When Mn3FeRh6 (Cm) is calculated with r2SCAN, the net magnetization is 0.8 μB per atom.